Calculated properties

harmonic transition-state theory on r²SCAN+rVV10//rev-vdW-DF2 gives the Ir(111) surface reaction step Zn(C2H5)2(s) + IrF6(s) → Zn(C2H5)2F(s) + IrF5(s), with (s) denoting an adsorbed surface species (remark: the same calculation in rev-vdW-DF2 missed its lab check on barriers; the path may rise further; only an estimate, as no saddle converged; a reactant or product has no intact minimum) a log10 of the forward rate constant in s⁻¹ at 200 °C, per site at unit coverages of 7.9, a log10 of the forward rate constant in s⁻¹ at 300 °C, per site at unit coverages of 8.7 and a log10 of the forward rate constant in s⁻¹ at 400 °C, per site at unit coverages of 9.3.

harmonic transition-state theory on optB88-vdW//rev-vdW-DF2 gives the reaction Ru(dmbd)(CO)3* + O* → Ru(dmbd)(CO)2* + CO2* on Ru(0001) precovered with 7.5 O per nm² (1.59 nm² cell, dmbd: 2,3-dimethylbutadiene) (remark: the same calculation in rev-vdW-DF2 missed its lab check on clean surfaces' barriers; an adsorbed state may be short-lived; the barrier may be too high, as the path starts above the reactants' lowest state; only an estimate, as no saddle converged; may be too fast, as any rise to the separated fragments isn't counted) a log10 of the forward rate constant in s⁻¹ at 200 °C, per site at unit coverages of -17.0, a log10 of the forward rate constant in s⁻¹ at 300 °C, per site at unit coverages of -11.6 and a log10 of the forward rate constant in s⁻¹ at 400 °C, per site at unit coverages of -7.7.